Task: estimate the rev-vdW-DF2 result for Pt2Bi3Te in P-3.
Answer: DOS within ~0.4 eV of EF 0.456 states/eV per atom

Q: What does N12 give for a Cd_In center (12-fold site) in In₄Rh₂Sc₃ in P6̄, hexagonal (1 of 12 replaced)?
A: The DOS within ~0.4 eV of EF is 0.570 states/eV per atom.

Q: What does PBEsol give for CuGe3As4 in Pmn21?
A: The DOS within ~0.4 eV of EF is 0.308 states/eV per atom.

Q: What does r²SCAN+rVV10 give for a v_Se⁰ center (site 2 of 10) in VMoTa₃Se₁₀ in R3m, rhombohedral (supercell of 45 atoms)?
A: The DOS within ~0.4 eV of EF is 0.318 states/eV per atom and the maximum local spin moment is 1.753 μ_B.

Experimentally, GaMnCo2 (Fm-3m) has an ordered moment of 3 μB (L21, for Mn).
Q: What does HSE06 give for Heusler GaMnCo₂?
A: The DOS within ~0.4 eV of EF is 0.325 states/eV per atom, the near-EF spin polarization is -22.70 % and the maximum local spin moment is 4.005 μ_B.

Q: What does PBEsol give for a Pt_Ru center (site 5 of 8) in Ni₂IrRu₄ in P3m1, trigonal (doped with 4.17% platinum)?
A: The DOS within ~0.4 eV of EF is 1.159 states/eV per atom.

Task: estimate the PBEsol result for Fe₂ScSiC in Cmcm, orthorhombic.
Answer: DOS within ~0.4 eV of EF 0.842 states/eV per atom, arithmetic mean of the Voigt and Reuss shear moduli 87.92 GPa, VRH Young's modulus 230.5 GPa, Hill-averaged Poisson ratio 0.311, polycrystalline longitudinal sound velocity 7.613 km/s and vt (polycrystal) 3.988 km/s

Q: What does r²SCAN+rVV10 give for a Seᵢ⁰ center in Pd₃PtSe₈ in C2/m, monoclinic (supercell of 36 atoms)?
A: The DOS within ~0.4 eV of EF is 0.372 states/eV per atom.